Formula; System; Method; Remark; Reaction energy for filling the oxygen vacancy with ½N₂ (charge state 0 → -1, Fermi level at the CBM, negative if favorable) [eV]; Reaction energy for filling the oxygen vacancy with ½N₂ (charge state +2 → -1, Fermi level at the CBM, negative if favorable) [eV]
N_O in a-InGaZnO₄; at an O site with original In–O bond lengths of 2.05, 2.06 and 2.12 Å; DD-PBE0; "a learned potential made the glass; not checked against measurements, and a related check on crystals missed; one site in one model"; 0.31; -0.31